Within Boltzmann equation in r2SCAN+U, Mg<sub>3</sub>VO<sub>4</sub> (space group No. 221) (temperature: 300) (remark: without scattering by spins) is found to have a minimum over directions of the lattice thermal conductivity κ<sub>l</sub> at 300 K from Boltzmann transport using r2SCAN with a Hubbard U correction of 44.57 W/m·K and a r2SCAN+U Boltzmann-transport phonon thermal conductivity anisotropy factor (highest/lowest direction) at T = 300 K of 1.00.